Simulation summary

Sn3Ge2SiN8 (space group No. 6) (-1.5% strain applied along the [100] axis) was studied in PBE, where its conduction-band effective mass equals 0.19 mₑ.
Within WC, 3C-silicon carbide (space group No. 216) (-2.4% strain applied along the [001] axis) is found to have a conduction-band effective mass of 0.29 mₑ. In the lab, unstrained SiC (zincblende, F-43m) shows an electron mass of 0.31 m_e.
Within mBJ, orthorhombic zinc silicon nitride (space group No. 33) (+3% strain applied along the [010] axis) is found to have a conduction-band effective mass of 0.35 mₑ.
Within PBE+D3(BJ), NaInCl4 (space group R-3m) (at 1.5 GPa) is found to have a conduction-band effective mass of 0.46 mₑ.
Within LDA+U, a 2D sheet of ScCl3 (scandium chloride) (at the lattice parameters of FeCl3) is found to have a conduction-band effective mass of 1.10 mₑ.
Mo2SSe3 (space group No. 156) (+3.6% strain applied along the [0001] axis) was studied in PBE+D3(BJ), where its conduction-band effective mass equals 0.69 mₑ.
Within PBE, AgAuSe (space group No. 67) is found to have a conduction-band effective mass of 0.48 mₑ.
Within PBE, beta-Si3N4 (space group P63/m) is found to have a conduction-band effective mass of 0.50 mₑ. In experiments on Si3N4 (amorphous), the electron mass is 0.5 m_e (film, approximate value).
Within PBE, Sr2BiTaO6 (space group I4/m) is found to have a conduction-band effective mass of 0.59 mₑ.
In2Ga2SiO8 (space group No. 12) was studied in PBE, where its conduction-band effective mass equals 0.25 mₑ.
Ba2TiSi2O8 (space group No. 100) ((001) biaxial strain, ε = +4.5%) was studied in PBE (remark: doubtful), where its conduction-band effective mass equals 3.14 mₑ.
Within LDA, cubic cesium tin bromide (space group No. 221) (+1% biaxial strain parallel to (110), zero out-of-plane strain) (remark: doubtful: the result may have an error that comes from the set-up or the analysis) is found to have a conduction-band effective mass of 0.09 mₑ.
Ag2GaAlO4 (space group No. 12) (at 15 GPa) was studied in mBJ, where its conduction-band effective mass equals 0.39 mₑ.
α-Bi2SeO5 (space group No. 39) (-4.5% biaxial strain parallel to (100), zero out-of-plane strain) was studied in r²SCAN+D4, where its conduction-band effective mass equals 0.71 mₑ.
Within PBEsol, ScIn2BN4 (space group No. 156) is found to have a conduction-band effective mass of 0.20 mₑ.
GaScAl2O6 (space group No. 51) (Pmma site ordering, fraction of unlike pairs = 67%) was studied in PBEsol, where its conduction-band effective mass equals 0.45 mₑ.
Within PBE+U, BaSnTi2O6 (space group P4/mmm) (remark: doubtful) is found to have a conduction-band effective mass of 0.71 mₑ.
Within r2SCAN, NaLaHf2O6 (space group No. 121) (remark: doubtful) is found to have a conduction-band effective mass of 1.25 mₑ.
Within r2SCAN, a sheet of PtZrTiS6 (on the lattice of HfZrTiS6) is found to have a conduction-band effective mass of 1.06 mₑ.
TiSiO4 (space group P63mc) (on the lattice of SnSiO4) was studied in r2SCAN, where its conduction-band effective mass equals 3.31 mₑ.
Within LDA, MgSnZn2O4 (space group Cm) (+4.5% uniaxial strain along [001], other dimensions held) is found to have a conduction-band effective mass of 0.23 mₑ.
Cd6SeSTe4 (space group No. 143) (+2.4% strain applied along the [1-100] axis) was studied in LDA (remark: doubtful: the gap is so narrow that the bands may be inverted), where its conduction-band effective mass equals 0.05 mₑ.
InGaS3 (space group No. 8) was studied in LDA, where its conduction-band effective mass equals 0.17 mₑ.
Within LDA, Sr2ZrSnO6 (space group No. 127) is found to have a conduction-band effective mass of 0.38 mₑ.
Within PBEsol, In2Ga2SSe3 (space group No. 156) is found to have a conduction-band effective mass of 0.09 mₑ.
Within LDA, InGaAlP3 (space group No. 44) (remark: doubtful) is found to have a conduction-band effective mass of 0.36 mₑ.
Within PBE+D3(BJ), W2Mo2S5Se3 (space group Cm) (+2.25% shear strain between [001] and [010]) is found to have a conduction-band effective mass of 0.56 mₑ.
Within r2SCAN, KLaSn2O6 (space group I-42m) is found to have a conduction-band effective mass of 0.33 mₑ.
Within PBE+D3, Al3PAsSb (space group P3m1) is found to have a conduction-band effective mass of 0.35 mₑ.
Within rev-vdW-DF2, ZrSn4S8Se2 (space group No. 156) is found to have a conduction-band effective mass of 0.55 mₑ.
Within rev-vdW-DF2, MgZnSc4O8 (space group F-43m) (+1.2% uniaxial strain along [001]) is found to have a conduction-band effective mass of 0.55 mₑ.
double perovskite cesium sodium indium chloride ((001) biaxial strain, ε = +0.8%) was studied in PBE, where its conduction-band effective mass equals 0.44 mₑ.